Calculated properties

monoclinic hafnium dioxide (P2_1/c), Se substitutional on O (Se_O), charge +3, spin 1/2, on the O site with 3 Hf at a mean 2.08 Å, about C1 symmetry, nucleus: Se with 2 O at 1.93 to 1.98 Å and 3 Hf at 2.55 to 2.83 Å, part of the defect and with the most spin / DD-PBE0 on HSE06 geometries (remark: this charge is never the stable one) / net spin on the atom (in its Voronoi cell): 0.465 electrons
(111)-oriented bixbyite In2O3 with a clean surface, ligand transfer O* + TaF5 → O-TaF4* + F*, which hands F to a top In atom (originally bonded to 5 O), 1.78 nm² slab cell / RPBE//r2SCAN+rVV10 (remark: not checked against measurements) / adsorption energy before reaction (negative if bound): -1.14 eV
zircon-type ZrSiO4, Re substitutional on Zr (Re_Zr), Δμi = 0 for all elements, relative to the elemental phases / HSE06 hybrid DFT (remark: a hybrid suits this metal reservoir poorly; not checked against measurements) / formation energy with Fermi level at valence band top (charge -1): 14.20 eV / formation energy with Fermi level at valence band top (charge -2): 20.02 eV / formation energy with Fermi level at valence band top (charge -3): 26.32 eV
Hf(NH3)I(a) → Hf(NH2)I(a) + H(a) on HfN(100)-Hf/N / harmonic transition-state theory on r2SCAN+rVV10//rev-vdW-DF2 (remark: the same calculation in rev-vdW-DF2 missed its lab check on barriers; the barrier may be too low, as DFT didn't follow the whole path) / log10 of the forward rate constant in s⁻¹ (200 °C): 8.8 / log10 of the forward rate constant in s⁻¹ (300 °C): 9.4 / log10 of the forward rate constant in s⁻¹ (400 °C): 9.8 / log10 of the backward rate constant in s⁻¹ (300 °C, per site at unit coverages): -7.5